Simulation summary

Calculations on the reaction Si-O + HBr → Si-Br + H-O of one molecule with one Si-O bond in organosilicate glass (SiCOH) with CH3/Si = 1 (Si22C22O33H66 model) (a single typical 1.63 Å bond between the attacked Si (bound to 3 O, 1 C) and the leaving O (bound to 2 Si, bond angle 130°)) with PBE0-D3(BJ) on r2SCAN+rVV10 geometries (remark: barely checked against measurements; the glass is a bond-switching model; probably about 0.2 eV too low, to judge by coupled cluster on molecules) yield a transition-state energy (relative to the free gas and the empty glass) of 1.17 eV and an activation barrier (from the molecule's lowest state beside the bond) of 1.48 eV.
Calculations on the reaction O-H* + HfCl4 → O-HfCl3* + HCl at a full inhibitor layer of methanesulfonic acid (bound by MeSO3H + OH* → CH3SO3* + H2O; 4.2 per nm²), less one molecule per cell, on a-HfO2 slab with 6.7 surface OH per nm² (1.19 nm² surface unit cell) with ωB97M-V//r2SCAN+rVV10 (remark: not checked against measurements; one patch of a glass that a learned potential made; the reference layer relaxed to a lower form) yield a transition-state energy (relative to the separated reactants) of -0.60 eV, an activation barrier (from the adsorbed state) of 0.79 eV, a shift of the transition-state energy by the inhibitor (inhibited less uninhibited surface, each at its best site) of 1.00 eV and a reaction energy (from the separated reactants to the separated products) of -0.64 eV.
With r2SCAN+rVV10, we obtain for the reaction O-H* + HfCl4 → O-HfCl3* + HCl at a full inhibitor layer of methanesulfonic acid (bound by MeSO3H + OH* → CH3SO3* + H2O; 3.4 per nm²), less one molecule per cell, on a-SiO2 slab with 4.1 surface OH per nm² (1.45 nm² surface unit cell) (remark: not checked against measurements; one patch of a glass that a learned potential made; the slab has a lower form) a transition-state energy (relative to the separated reactants) of -0.36 eV, an activation barrier (from the adsorbed state) of 0.88 eV, a shift of the transition-state energy by the inhibitor (inhibited less uninhibited surface, each at its best site) of 0.37 eV, a reaction energy (from the separated reactants to the adsorbed products) of -0.54 eV and a reaction energy (from the separated reactants to the separated products) of -0.46 eV.
With rev-vdW-DF2//r2SCAN+rVV10, we obtain for the reaction [C5H14NSi]* + Hf(NMe2)4 → NMe2* + [C5H14NSi]Hf(NMe2)3* (Hf(NMe2)4 = tetrakis(dimethylamido)hafnium) at a full inhibitor layer of (dimethylamino)trimethylsilane (bound by SiMe3(NMe2) → SiC5H14N* + ½ H2; 2.0 per nm²) on clean (0001) facet of Co (1.47 nm² surface unit cell) (remark: not checked against measurements; a structure isn't fully relaxed; from a constrained structure, not a true saddle) a transition-state energy (relative to the separated reactants) of 1.63 eV and an activation barrier (from the adsorbed state) of 2.35 eV.
Calculations on the reaction C4H7O* + H2 → butanal + H* at a full inhibitor layer of butanal (bound by butanal → C4H7O* + ½ H2; 5.9 per nm²) on bare Mo(110) (1.54 nm² cell) with RPBE//r2SCAN+rVV10 (remark: r2SCAN+rVV10 missed its lab check on layers' densities and losses; a lower path may exist; the reference surface relaxed to a lower form; the saddle may be that of another motion) yield a transition-state energy (relative to the separated reactants) of 0.97 eV and a largest barrier from a minimum on the path itself of 1.11 eV.
With RPBE//r2SCAN+rVV10, we obtain for the reaction Ru(EtCp)(dmpd) → C14H19Ru* + H* (by C-H scission; Ru(EtCp)(dmpd) = (2,4-dimethylpentadienyl)(ethylcyclopentadienyl)ruthenium) on clean (0001) facet of Ru (1.01 nm² surface unit cell) (remark: r2SCAN+rVV10 missed its lab check on barriers; a lower path may exist) a transition-state energy (relative to the separated reactants) of 1.34 eV.
With r2SCAN+rVV10, we obtain for the reaction HfCl4 → HfCl3* + Cl* at a full inhibitor layer of 3-hexyne (bound by hexyne → C6H9* + ½ H2; 3.4 per nm²), less one molecule per cell, on bare W(110) (1.48 nm² cell) (remark: not checked against measurements; from a constrained structure, not a true saddle; the top may be a constrained point on the way into the layer) a transition-state energy (relative to the separated reactants) of -0.51 eV and a shift of the transition-state energy by the inhibitor (inhibited less uninhibited surface, each at its best site) of 2.51 eV.
Calculations on the reaction O-H* + Hf(NMe2)4 → O-Hf(NMe2)3* + HNMe2 (Hf(NMe2)4 = tetrakis(dimethylamido)hafnium) at a full inhibitor layer of aniline (bound by aniline + OH* → C6H6N* + H2O; 4.2 per nm²), less one molecule per cell, on OH-covered Cu2O(100) (5.6 bridging OH per nm²), a model for native Cu oxide (1.43 nm² surface unit cell) with rev-vdW-DF2//r2SCAN+rVV10 (remark: not checked against measurements) yield a transition-state energy (relative to the separated reactants) of 0.82 eV, an activation barrier (from the adsorbed state) of 1.59 eV, a reaction energy (from the separated reactants to the adsorbed products) of 0.54 eV and a reaction energy (from the separated reactants to the separated products) of -0.04 eV.
With r2SCAN+rVV10, we obtain for the reaction Mo(CO)6 → Mo(CO)5* + CO at a full inhibitor layer of bis(dimethylamino)dimethylsilane (bound by SiMe2(NMe2)2 + H* → SiC4H12N* + C2H7N; 1.8 per nm²) on amorphous Al2O3 with 7.2 OH per nm² (1.11 nm² cell) (remark: not checked against measurements; one patch of a glass that a learned potential made; the slab has a lower form) a transition-state energy (relative to the separated reactants) of 0.99 eV, an activation barrier (from the adsorbed state) of 1.53 eV, a reaction energy (from the separated reactants to the adsorbed products) of 0.37 eV and a reaction energy (from the separated reactants to the separated products) of 0.61 eV.
Calculations on the reaction Si-N + CH3OH → Si-OCH3 + H-N of one molecule with one Si-N bond in Si44N62H26 model of a-SiN:H with 20% hydrogen content (single representative site, r(Si–N) = 1.76 Å, 4 N on the attacked Si, 1 H + 2 Si on the leaving N, angles to the bond 103°/121°) with r2SCAN+rVV10 (remark: barely checked against measurements; the glass is a bond-switching model; probably about 0.2 eV too low, to judge by coupled cluster on molecules; the attacked bond doesn't fully break) yield a transition-state energy (relative to the free gas and the empty glass) of 2.54 eV.
Calculations on the reaction Si-C + HF → Si-F + H-C of one molecule with one Si-C bond in a-SiCN:H (39 at.% H, Si36N22C28H54) (scission of one typical 1.91 Å bond, first shell of attacked Si: 1 N + 3 C, of departing C: 4 Si, Si–C–Si angles involving this bond 99°, 102° and 108°) with rev-vdW-DF2 on r2SCAN+rVV10 geometries (remark: barely checked against measurements; the glass is a bond-switching model; probably about 0.2 eV too low, to judge by coupled cluster on molecules) yield a transition-state energy (relative to the free gas and the empty glass) of 1.56 eV and an activation barrier (from the molecule's lowest state beside the bond) of 1.92 eV.
With r2SCAN+rVV10, we obtain for the reaction O-[C3H9Si]* + Ti(NMe2)4 → O-Ti(NMe2)3* + [C3H9Si]NMe2 (Ti(NMe2)4 = tetrakis(dimethylamido)titanium) at a full inhibitor layer of (dimethylamino)trimethylsilane (bound by SiMe3(NMe2) + H* → SiC3H9* + C2H7N; 3.4 per nm²) on a-TiO2 slab with 4.1 surface OH per nm² (1.46 nm² surface unit cell) (remark: not checked against measurements; an unconfirmed saddle; one patch of a glass that a learned potential made) a transition-state energy (relative to the separated reactants) of 1.48 eV and an activation barrier (from the adsorbed state) of 2.11 eV.
With rev-vdW-DF2//r2SCAN+rVV10, we obtain for the reaction [C5H13O2Si]* + Hf(NMe2)4 → NMe2* + [C5H13O2Si]Hf(NMe2)3* (Hf(NMe2)4 = tetrakis(dimethylamido)hafnium) at a full inhibitor layer of trimethoxy(propyl)silane (bound by Si(nPr)(OMe)3 + H* → SiC5H13O2* + CH4O; 2.3 per nm²) on hydroxylated monoclinic ZrO2(-111) facet bearing 4.5 bridging OH groups per square nanometer (1.33 nm² surface unit cell) (remark: not checked against measurements; from a constrained structure, not a true saddle) a transition-state energy (relative to the separated reactants) of 3.61 eV and an activation barrier (from the adsorbed state) of 4.14 eV.
With optB88-vdW//r2SCAN+rVV10, we obtain for the reaction [CH3O3S]* + Ru(tmm)(CO)3 → [CH3O3S]Ru(tmm)(CO)2* + CO (Ru(tmm)(CO)3 = tricarbonyl(trimethylenemethane)ruthenium) at a full inhibitor layer of methanesulfonic acid (bound by MeSO3H + NH2* → CH3SO3* + NH3; 3.4 per nm²), less one molecule per cell, on a-Si3N4 surface bearing 4.3 NH2 groups and 4.3 NH groups per nm² (1.16 nm² surface unit cell) (remark: not checked against measurements; an unconfirmed saddle; its edge-sharing tetrahedra may be unusually reactive; one patch of a glass that a learned potential made; the slab has a lower form) a transition-state energy (relative to the separated reactants) of 1.04 eV and an activation barrier (from the adsorbed state) of 1.88 eV.
Calculations on the reaction O-[C4H12NSi]* + Ru(EtCp)2 → O-Ru(EtCp)* + [C4H12NSi]EtCp (Ru(EtCp)2 = bis(ethylcyclopentadienyl)ruthenium) at a full inhibitor layer of bis(dimethylamino)dimethylsilane (bound by SiMe2(NMe2)2 + H* → SiC4H12N* + C2H7N; 3.1 per nm²), less one molecule per cell, on a-Ta2O5 slab with 4.7 surface OH per nm² (1.27 nm² surface unit cell) with HSE06-D3(BJ)//r2SCAN+rVV10 (remark: not checked against measurements; from a constrained structure, not a true saddle; one patch of a glass that a learned potential made; the slab has a lower form) yield a transition-state energy (relative to the separated reactants) of 4.41 eV and an activation barrier (from the adsorbed state) of 5.22 eV.
Calculations on the reaction Si-H* + MoO2Cl2 → Si-Cl* + MoHO2Cl on Si(100)-2×1:H, with a single H on every dimer atom (1.18 nm² surface unit cell) with HSE06-D3(BJ)//r2SCAN+rVV10 with a ωB97M-V cluster correction (remark: r2SCAN+rVV10 missed its lab check on barriers) yield a transition-state energy (relative to the separated reactants) of 0.45 eV.
With PBE0-D3(BJ) on r2SCAN+rVV10 geometries, we obtain for the reaction Si-O + HF → Si-F + H-O of one molecule with one Si-O bond in amorphous Si4O5N2 network (at one Si–O–Si linkage of 94°, 1.64 Å breaking bond selected for a low-energy saddle point, target Si bonded to 3 O and 1 N, leaving O to 2 Si) (remark: barely checked against measurements; a learned potential made the glass; probably about 0.2 eV too low, to judge by coupled cluster on molecules) a transition-state energy (relative to the free gas and the empty glass) of 0.25 eV and an activation barrier (from the molecule's lowest state beside the bond) of 0.71 eV.
Calculations on the reaction [C5H4N]* + MoF6 → F* + [C5H4N]MoF5* at a full inhibitor layer of pyridine (bound by pyridine → C5H4N* + ½ H2; 4.5 per nm²) on clean TiN(100) surface (1.78 nm² surface unit cell) with optB88-vdW//r2SCAN+rVV10 (remark: not checked against measurements; from a constrained structure, not a true saddle; the top may be a constrained point on the way into the layer) yield a transition-state energy (relative to the separated reactants) of 0.37 eV.
Calculations on the reaction [C2H3O2]* + HfCp2Cl2 → Cl* + [C2H3O2]Hf(C5H5)2Cl* (HfCp2Cl2 = dichlorobis(cyclopentadienyl)hafnium) at a full inhibitor layer of acetic acid (bound by AcOH → C2H3O2* + ½ H2; 6.7 per nm²), less one molecule per cell, on clean (111) facet of Cu (1.48 nm² surface unit cell) with optB88-vdW//r2SCAN+rVV10 (remark: not checked against measurements) yield a transition-state energy (relative to the separated reactants) of 0.40 eV, an activation barrier (from the adsorbed state) of 1.18 eV and a reaction energy (from the separated reactants to the adsorbed products) of -1.15 eV.
With optB88-vdW//r2SCAN+rVV10, we obtain for the reaction MoO2Cl2 → MoO2Cl2* (between the inhibitors) at a full inhibitor layer of pyridine (bound by pyridine → C5H4N* + H*; 3.8 per nm²) on clean (001) surface of C54-type TiSi2 (1.57 nm² surface unit cell) (remark: not checked against measurements; a lower path may exist; the slab has a lower form; the top may be a constrained point on the way into the layer) a transition-state energy (relative to the separated reactants) of -1.07 eV.
With r2SCAN+rVV10, we obtain for the reaction MoCp2H2 → MoH(C5H5)2* + H* (MoCp2H2 = bis(cyclopentadienyl)dihydridomolybdenum) on clean (111) facet of Pt (1.07 nm² surface unit cell) (remark: this method missed its lab check on barriers; its electronic state is in doubt) a transition-state energy (relative to the separated reactants) of -2.36 eV.
With r2SCAN+rVV10, we obtain for the reaction Hacac → acac* + H* (by O-H scission; Hacac = acetylacetone (enol)) on amorphous MoO3, OH coverage 4.1 nm⁻² (native MoOx model) (1.46 nm² surface unit cell) (remark: this method missed its lab check on barriers; one patch of a glass that a learned potential made) a transition-state energy (relative to the separated reactants) of -0.54 eV.